hybrid DFT (HSE06) run on V_O defect in the interface region of HfO₂ on Ge(001), 1.2 Å into the amorphous HfO2 from interface 1, the upper (001) face of Ge against HfO2, at a site bonded to 1 Ge + 1 Hf (remark: one site in one model; shallow levels aren't counted; includes a wider rearrangement of the stack; the defect moves or rebonds away from this site; a lower structure may be missing) finished: q for all E_F within the Ge band gap = 2 e
HISS run on OH-containing Ge_3≡Ge dangling-bond site near the SiO₂/Ge(001) interface, 1.0 Å into the Ge from interface 2 (remark: one site in one model; shallow levels aren't counted; a lower structure may be missing; its depth differs with its charge) finished: q for all E_F within the Ge band gap = 0.00 e
hybrid DFT (HSE06) run on Ge dangling bond (Ge_3≡Ge•) with added F near the GeO₂/Ge(001) interface, 0.8 Å into the Ge from interface 1 (remark: one site in one model; shallow levels aren't counted; a lower structure may be missing) finished: q for all E_F within the Ge band gap = 0.00 e